Calculated properties

Formula & Space group & System & Theory & Remark & (+/0) donor level above the valence band [eV] \\
\hline
ordered Ga$_{0.125}$Al$_{0.875}$N & Cm & Sb at the Al position, ordered alloy, Wyckoff position 4b, coordinated by 4 N at an average distance of 1.89 Å & G0W0@r2SCAN + r2SCAN relaxation energies & the host's gap may be too narrow; not converged with the cell's size; not checked against measurements & 3.41 \\